lattice diffusion of Al in Cu by DFT (r2SCAN) (remark: this method missed its lab check) → activation energy for diffusion (including any defect formation energy) 1.88 eV